Computed values

Q: What does r²SCAN give for a (110) film of K2CuO2 (about 11 Å thick (on the ordered crystal's own axes), with Hg for the outermost Cu)?
A: The net moment is 0.10 μB/atom.

Task: estimate the r2SCAN+D3(BJ) result for a neutral vacancy on the sulfur sublattice (site 4 of 7) in Hf₃S₇SeZr (P3m1) (supercell of 36 atoms).
Answer: mean outward shift of the defect site's first shell of neighbours 0.336 Å and largest shift of a host atom 0.354 Å

Task: estimate the r2SCANh result for ordered Mg₀.₅Zn₀.₅O (I4̄2d) (biaxially strained by +0.75% in the (001) plane).
Answer: calculated widest gap near the Fermi level 3.392 eV and calculated gap between filled and empty levels 3.392 eV
Experimentally, Mg0.5Zn0.5O (alloy) has a band gap of 4.5 eV (film).

Task: estimate the LDA result for AgLaOSe(100) surface (P4/nmm) (6.1 Å thick).
Answer: electron affinity 3.26 eV